First-principles data

With r2SCAN meta-GGA, we obtain for trigonal Cs₃Y(BO₃)₂ in P-3m1, trigonal a DOS effective mass md* of the conduction band of 0.63 m0, a CB effective density of states at 300 K of 1.2e+19 cm^-3, a ΔE to next CB of 1.26 eV, a mh of 2.6 m0, a hole density-of-states effective mass of 4.2 m0 and an effective valence band density of states (300 K) of 2.2e+20 cm^-3.
Calculations on monoclinic NaTl₂InI₄ in P2/m, monoclinic with r2SCAN+rVV10 yield a DOS effective mass md* of the conduction band of 0.34 m0, a CB effective density of states at 300 K of 5e+18 cm^-3, a ΔE to next CB of 0.06 eV, a mh of 0.30 m0, a hole density-of-states effective mass of 0.30 m0 and an effective valence band density of states (300 K) of 4.1e+18 cm^-3.